{"compound": "Ba2Sn3O8", "space_group": "R-3m", "method": "HSE", "theoretical band-gap energy [eV]": 3.59}
{"compound": "ZrTi", "space_group": "No. 59", "method": "r²SCAN", "theoretical band-gap energy [eV]": 0.00}